mBJ gives LaPb$_2$TaO$_6$ (space group No. 12) an average electron effective mass of 0.45 m₀.
rSCAN gives Cd$_4$Mg$_2$S$_3$Se$_3$ (space group No. 156) an average electron effective mass of 0.18 m₀.
PBEsol gives Sn$_3$GeO$_8$ (space group No. 47) an average electron effective mass of 0.18 m₀.
revPBE predicts that Sr2TiGeO6 (space group Fm-3m) (on the lattice of Sr2HfGeO6) has an average electron effective mass of 0.46 m₀.